With r²SCAN, we obtain for Ge segregant at the Ta-terminated Cu(111)/WC-type TaN(0001) coincidence interface (most stable interstitial site, one solute atom per 0.66 nm², matched at 4:3 surface cells, rotated by 30°, TaN strained by -0.6% and -0.6%) (remark: not checked against measurements; an idealized interface, with no sites tried inside the TaN) a segregation energy ΔE_seg from a bulk Cu substitutional site (negative if bound) of 0.42 eV. Calculations on zirconium at a Σ = 7 (111) twist boundary in an fcc copper bicrystal (one solute atom per 1.16 nm²) with r²SCAN (remark: this method missed its lab check) yield an energy change on moving the solute from a substitutional site in bulk Cu to the most stable segregation site of -0.59 eV.